DFT results

beryllium telluride (BeTe) [F4̄3m]; QSGW; smallest direct gap from quasiparticle self-consistent GW: 5.43 eV; vs expt.: smallest direct gap = 4.2 eV
AgZn2GaSe4 [I-42m]; QSGW; smallest direct gap from quasiparticle self-consistent GW: 2.51 eV
SrBi2O6 [P-31m]; QSGW; smallest direct gap from quasiparticle self-consistent GW: 4.50 eV
rubidium gold arsenide (Rb₃Au₃As₂) [R3̄m]; QSGW; smallest direct gap from quasiparticle self-consistent GW: 2.67 eV
ZnBeSi₂N₄ [Pc]; QSGW; smallest direct gap from quasiparticle self-consistent GW: 7.43 eV